{"formula": "bare Ru(0001)", "case": "reaction [C7H5O]* + Hf(NMe2)4 → NMe2* + [C7H5O]Hf(NMe2)3* (Hf(NMe2)4 = tetrakis(dimethylamido)hafnium) at a full inhibitor layer of benzaldehyde (bound by benzaldehyde → C7H5O* + ½ H2; 2.5 per nm²), 1.57 nm² cell, gas at 10 Pa", "xc": "transition-state theory on rev-vdW-DF2//r2SCAN+rVV10", "remark": "not checked against measurements; from a constrained structure, not a true saddle; the final products' energy is unknown; with estimated vibrations", "log10 of the net rate per site in s⁻¹ at 150 °C, ignoring competing reactions": -25.8, "log10 of the net rate per site in s⁻¹ at 250 °C, ignoring competing reactions": -22.1, "log10 of the net rate per site in s⁻¹ at 350 °C, ignoring competing reactions": -19.6}